Task: estimate the r2SCAN result for the Ti2SnO6(310) surface (Pnnm).
Answer: surface energy 1.08 J/m2

Q: What does r2SCAN give for the Sm2Si2O7(010) surface (P2_1/c)?
A: The surface energy is 0.94 J/m2.

Task: estimate the r2SCAN result for the Cu5Ge(0001) surface (R32).
Answer: surface energy 1.24 J/m2

Q: What does PBEsol give for the MAX-phase Hf2AlC(10-10) surface?
A: The surface energy is 2.08 J/m2.